* LiMgCl3(0001) surface in #148: r2SCAN+rVV10 ionization potential 8.73 eV
* SrCa2(O2)3 in C2/c: r2SCAN+rVV10 calculated density 3.68 g/cm3, decomposition energy ΔEd (compound minus competing phases) 25 meV atom⁻¹, crystal binding energy relative to isolated atoms 4.79 eV per atom